[LDA] ordered Hf₀.₂₅Ti₀.₇₅Si (space group Pmmm, #47): electronic density of states near the Fermi level (within about 0.2 eV) = 0.493 states/eV per atom
[revPBE] WTiTe₄, two-dimensional structure: electronic density of states near the Fermi level (within about 0.2 eV) = 0.681 states/eV per atom
[AM05] MgSc₂Ga₂ (space group P4/mbm, #127): electronic density of states near the Fermi level (within about 0.2 eV) = 0.699 states/eV per atom
[r2SCAN] TiPb2TaO6 (space group Pmm2): electronic density of states near the Fermi level (within about 0.2 eV) = 0.311 states/eV per atom